PBEsol ΔSCF on r²SCAN+rVV10 geometries predicts that a Sb atom (in C4H12N2Sb; bonded to 2 N, and to O of the surface) of the adsorbed product of the step O-H* + Sb(NMe2)3 → O-Sb(NMe2)2* + HNMe2 on (101) face of alpha-cristobalite SiO$_2$ carrying 4.9 hydroxyls per square nanometre as single silanols (areal coverage of 0.61 per square nanometer) (remark: not checked against measurements; the product may have lower forms; less sure, as electrons probably drifted into a level that the hole pulls down) has a core-level Sb 3d5/2 binding-energy shift (relative to Sb bonded to 3 N in gaseous Sb(NMe2)3) of 0.93 eV.
all-electron r²SCAN ΔSCF on r²SCAN+rVV10 geometries gives a Sb atom (bonded to 3 Br) of gaseous antimony tribromide (SbBr3) (single molecule in vacuum) (remark: its lab check passed, but lacked some of these elements) an antimony 3d5/2 core-electron binding energy shift (ΔCEBE) from Sb bonded to 3 H in gaseous SbH$_3$ of 1.70 eV.